crystal  space group  method  result
Ag2HgGeSe3S  Cm  r2SCAN+rVV10  d_NN(Ge–S) 2.22 angstrom; d_NN(Ge–Se) 2.38 angstrom; d_NN(Ag–S) 2.47 angstrom; d_NN(Hg–Se) 2.63 angstrom
Ce2Rh3Be  R-3m  DFT-r2SCAN  d_NN(Rh–Be) 2.47 angstrom; d_NN(Ce–Rh) 2.78 angstrom
Sr4La2Bi3O2  I4/mmm  r2SCAN+rVV10  d_NN(La–O) 2.31 angstrom; d_NN(Sr–O) 2.55 angstrom; d_NN(Sr–Bi) 3.36 angstrom; d_NN(La–Bi) 3.41 angstrom
BaGe5  Imma  DFT-r2SCAN  Ge–Ge nearest-neighbor distance 2.57 angstrom; d_NN(Ba–Ge) 3.37 angstrom
HfPdP  P-62m  DFT-r2SCAN  d_NN(Pd–P) 2.41 angstrom; d_NN(Hf–P) 2.60 angstrom
Ni5Sn3  C2/c  DFT-r2SCAN  d_NN(Ni–Sn) 2.49 angstrom; Ni–Ni nearest-neighbor distance 2.59 angstrom
MnPt14Cu  P4/mmm  DFT-r2SCAN  d_NN(Pt–Cu) 2.73 angstrom; Pt–Pt nearest-neighbor distance 2.73 angstrom; d_NN(Mn–Pt) 2.74 angstrom
Mg4Ir7Sb6  Im-3m  DFT-r2SCAN  d_NN(Ir–Sb) 2.66 angstrom; d_NN(Mg–Ir) 3.01 angstrom
La4GeAsS2  P2/m  r2SCAN+rVV10  d_NN(La–Ge) 3.02 angstrom; d_NN(La–S) 3.02 angstrom; d_NN(La–As) 3.03 angstrom
Sr2Pd5Ge3  Ibam  DFT-r2SCAN  d_NN(Pd–Ge) 2.45 angstrom; d_NN(Sr–Pd) 3.21 angstrom
Fe4Ir2GaSi  P-4m2  DFT-r2SCAN  d_NN(Fe–Ir) 2.50 angstrom; d_NN(Ir–Si) 2.50 angstrom; Fe–Fe nearest-neighbor distance 2.52 angstrom; d_NN(Fe–Ga) 2.55 angstrom
Ba4Pu3MoO12  P-1  r2SCAN+U  d_NN(Mo–O) 2.04 angstrom; d_NN(Pu–O) 2.16 angstrom; d_NN(Ba–O) 2.76 angstrom
Rb2K3NaF6  C2/m  DFT-r2SCAN  d_NN(Na–F) 2.42 angstrom; d_NN(K–F) 2.59 angstrom; d_NN(Rb–F) 2.74 angstrom
Sr2PdAu7  P-4m2  DFT-r2SCAN  Au–Au nearest-neighbor distance 2.66 angstrom; d_NN(Pd–Au) 2.77 angstrom; d_NN(Sr–Au) 3.19 angstrom
La3Ga5Al6  Pmmn  DFT-r2SCAN  d_NN(Ga–Al) 2.58 angstrom; Al–Al nearest-neighbor distance 2.66 angstrom; d_NN(La–Ga) 3.20 angstrom
Sn2AsTe  R-3m  r2SCAN+rVV10  d_NN(Sn–As) 2.89 angstrom; d_NN(Sn–Te) 3.13 angstrom